{"compound": "tetragonal MgGa2SiAs4", "space_group": "#121", "system": "n-type carriers", "method": "HSE06+SOC", "S (600 K, doping 1e+18 cm⁻³) [uV/K]": -437, "S (600 K, doping 1e+19 cm⁻³) [uV/K]": -249, "S (600 K, doping 1e+20 cm⁻³) [uV/K]": -103}